Crystal	Space group	Case	Theory	Remark	Result
Hf3S4Te2	C2/m	substitutional niobium impurity at the hafnium site (5-fold site), 1 of 9 replaced	r2SCAN-L	-	average DOS within approximately ±0.4 eV of the Fermi level 0.274 states/eV per atom
La2Zn5Al3	P-4m2	neutral lanthanum vacancy defect, periodic cell with 40 atoms	SOGGA	-	average DOS within approximately ±0.4 eV of the Fermi level 0.461 states/eV per atom
YCo2AlC	Cmcm	-	BEEF-vdW	-	average DOS within approximately ±0.4 eV of the Fermi level 0.626 states/eV per atom
Sc3Zn4Si2	P31m	substitutional germanium impurity at the silicon site, 1 of 6 replaced	rev-vdW-DF2	-	average DOS within approximately ±0.4 eV of the Fermi level 0.389 states/eV per atom
Ti5Ge3	P63/mcm	substitutional rhodium impurity at the titanium site (15-fold site), 1 of 20 replaced	DFT (PBEsol)	-	average DOS within approximately ±0.4 eV of the Fermi level 0.776 states/eV per atom
SrCaAuSi3	Fmmm	substitutional antimony impurity at the silicon site (site 1 of 2), 1 of 12 replaced	HSE06 hybrid DFT	-	average DOS within approximately ±0.4 eV of the Fermi level 0.190 states/eV per atom
NbIr4Al5	P4/mmm	substitutional germanium impurity at the aluminum site (site 3 of 3), 1 of 20 replaced	r2SCAN meta-GGA	-	average DOS within approximately ±0.4 eV of the Fermi level 0.322 states/eV per atom
TaMoS4	P1	neutral sulfur vacancy defect (site 4 of 4), periodic cell with 36 atoms	rVV10	-	average DOS within approximately ±0.4 eV of the Fermi level 0.427 states/eV per atom
BaSrMg2In6	C222	-	DFT-LDA	-	average DOS within approximately ±0.4 eV of the Fermi level 0.329 states/eV per atom
Y2MnNi4P3	P-4m2	substitutional rhenium impurity at the manganese site, 1 of 4 replaced	r2SCAN meta-GGA	-	average DOS within approximately ±0.4 eV of the Fermi level 0.542 states/eV per atom; spin polarization around the Fermi energy 7.41 %; total spin magnetic moment of the cell 12.22 μB; largest single-site spin moment (m_max) 3.699 μB
Ag2Cu3Al8	Cmmm	neutral aluminum vacancy defect (10-fold site), periodic cell with 26 atoms	DFT-LDA	-	average DOS within approximately ±0.4 eV of the Fermi level 0.276 states/eV per atom
YTa2Ni9	R-3m	-	optB86b-vdW	-	average DOS within approximately ±0.4 eV of the Fermi level 1.044 states/eV per atom
B11 TiAg	P4/nmm	substitutional sodium impurity at the titanium site, 1 of 16 replaced	r2SCAN+SOC	-	average DOS within approximately ±0.4 eV of the Fermi level 0.571 states/eV per atom
AlB2	P6/mmm	Au substituting for Al, 4.17% Au	r2SCAN meta-GGA	-	average DOS within approximately ±0.4 eV of the Fermi level 0.130 states/eV per atom
Ba5Sr5Mg2	C2/m	substitutional scandium impurity at the strontium site (13-fold site), 1 of 15 replaced	vdW-DF3-opt1	-	average DOS within approximately ±0.4 eV of the Fermi level 1.490 states/eV per atom
In2GeSTe2	I4mm	-	r2SCAN meta-GGA	-	average DOS within approximately ±0.4 eV of the Fermi level 0.396 states/eV per atom
La2AuAl6Ge4	R-3m	-	r2SCAN+D3(BJ)-ATM	-	average DOS within approximately ±0.4 eV of the Fermi level 0.269 states/eV per atom
Ca8Mg5Zn	Cmmm	-	DFT (PBEsol)	-	average DOS within approximately ±0.4 eV of the Fermi level 0.804 states/eV per atom; excess enthalpy over a mechanical mixture of I4/mmm Ca4Mg3 and I4/mmm Ca4Zn3 3.666 meV atom⁻¹
IrZnIn2	P63/mmc	neutral iridium antisite on the indium site, periodic cell with 32 atoms	AM05	-	average DOS within approximately ±0.4 eV of the Fermi level 0.339 states/eV per atom
MgPt2AlGa	Fmm2	-	r2SCAN meta-GGA	-	average DOS within approximately ±0.4 eV of the Fermi level 0.363 states/eV per atom; excess enthalpy over a mechanical mixture of Pmmn MgPt2Ga2 and Pmmn MgPt2Al2 -1.510 meV atom⁻¹
PtAg5	P-6m2	substitutional copper impurity at the silver site (site 2 of 3), 1 of 20 replaced	r2SCAN meta-GGA	doubtful	average DOS within approximately ±0.4 eV of the Fermi level 0.332 states/eV per atom
Sn3Ge2	I-4m2	neutral interstitial tin, periodic cell with 30 atoms	DFT (PBEsol)	-	average DOS within approximately ±0.4 eV of the Fermi level 0.179 states/eV per atom
Co4GaAl3	Pmmm	-	DFT (PBEsol)	-	average DOS within approximately ±0.4 eV of the Fermi level 0.531 states/eV per atom
Bi2O2Te	I4/mmm	substitutional hydrogen impurity at the oxygen site, 10% H doping	r2SCAN meta-GGA	doubtful: this method may have relaxed the cell to another structure than the given one	average DOS within approximately ±0.4 eV of the Fermi level 0.181 states/eV per atom